PBE+U run on BaFe2SnO6 (R3) finished: net magnetization = 0.00 μB per atom
PBE+D3(BJ) run on MoVS3Se (P3m1), uniaxially strained by +1.5% along [1-100], zero transverse strain finished: net magnetization = 0.14 μB per atom
GGA-PBE run on Ni-diopside (CaNiSi2O6), uniaxial strain ∥ [001]: -2% finished: net magnetization = 0.20 μB per atom
GGA-PBE run on Cr3MnSe4 (P2/m), uniaxial strain ∥ [100]: +2.4% finished: net magnetization = 0.10 μB per atom
rVV10 run on Mn2Ge2Se2TeS (Pm) (remark: not the ground state) finished: net magnetization = 1.22 μB per atom
DFT-LDA run on Co5Ni2Cu (P3m1), constrained to the Co5Ag2Cu lattice finished: net magnetization = 1.19 μB per atom
DFT-LDA run on NiF2 (R-3m), at 3 GPa finished: net magnetization = 0.67 μB per atom
rSCAN run on manganese monotelluride (MnTe) (P6_3/mmc), sheared by +2.25% between the [0001] and [1-100] axes finished: net magnetization = 0.00 μB per atom
GGA-PBE run on MnFe2Pd3 (Pmmm) finished: net magnetization = 1.77 μB per atom
GGA-PBE run on Ba2TiRuO6 (Fm-3m), sheared by +1.5% between the [110] and [001] axes finished: net magnetization = 0.20 μB per atom
rSCAN run on ScVSe2Te2 (P-6m2), +2% biaxial strain in the (0001) plane finished: net magnetization = 0.19 μB per atom
GGA-PBE run on FeCoB2 (P2_1/m) finished: net magnetization = 0.26 μB per atom
r²SCAN run on LiNiTaO4 (C2) finished: net magnetization = 0.14 μB per atom
AM05 run on O3-potassium chromium disulfide finished: net magnetization = 0.75 μB per atom
r²SCAN run on manganese(IV) oxide (MnO2) (Fd-3m) finished: net magnetization = 1.00 μB per atom
WC run on CdMnTe2 (P-3m1) finished: net magnetization = 1.17 μB per atom
DFT-LDA run on PbNi2O3 (Cmmm), under 6 GPa finished: net magnetization = 0.07 μB per atom
revTPSS run on ScBiFe2O6 (R3) finished: net magnetization = 0.00 μB per atom
PBE+U run on GdPdPb (P6_3/mmc) finished: net magnetization = 2.40 μB per atom
GGA-PBEsol run on Cs4CdNi3F12 (R-3m) finished: net magnetization = 0.30 μB per atom
GGA-PBEsol run on SrEu3O4 (Pm-3m) finished: net magnetization = 2.61 μB per atom
GGA-PBEsol run on TiV3O6 (R3), +1% equibiaxial strain in (0001), other strain components zero finished: net magnetization = 0.12 μB per atom
r²SCAN run on K6Mn2O7 (P2_1/c) finished: net magnetization = 0.00 μB per atom
r²SCAN run on Ag2MnNiF7 (Imma) finished: net magnetization = 0.55 μB per atom
GGA-PBEsol run on TiV2NbO8 (Cmmm), uniaxially strained by -1.5% along [100], zero transverse strain finished: net magnetization = 0.25 μB per atom
GGA-PBEsol run on CoPt2Ni (Cmmm), -1% biaxial strain parallel to (010) finished: net magnetization = 0.85 μB per atom
GGA-PBE run on manganese monoselenide (MnSe) (Cmc2_1) finished: net magnetization = 0.00 μB per atom
GGA-PBEsol run on Ti3Cr2N5 (C2/m), +1.6% biaxial strain in the (010) plane finished: net magnetization = 0.41 μB per atom
GGA-PBEsol run on MgCrPBr (Pmm2), sheared by +3% between the [010] and [001] axes finished: net magnetization = 1.00 μB per atom
r²SCAN run on NaFeVF6 (P321) finished: net magnetization = 0.68 μB per atom
WC run on D8₈ Mn5Si3 finished: net magnetization = 1.45 μB per atom
PBE+U run on CrFePbO5 (C2/m) finished: net magnetization = 0.50 μB per atom